Within DFT-PBEsol, tetragonal Al$_{2}$YLaO$_{6}$ (I$\bar{4}$2m, No. 121) (remark: doubtful) is found to have a hole mass (harmonic mean over directions) of 1.051 m_e. Ru4Pt (I4/mmm) was studied in DFT-PBE, where its density of states within about 0.2 eV of the Fermi level equals 0.975 states/eV per atom, its Drude plasma energy (mean over directions) equals 7.316 eV, its Drude plasma energy (in the basal plane) equals 8.150 eV, its Drude plasma energy (along c) equals 5.265 eV, its resistivity times mean free path, ρλ (mean over directions) equals 5.554 10⁻¹⁶ Ω m² and its resistivity times mean free path, ρλ (in the basal plane) equals 4.405 10⁻¹⁶ Ω m².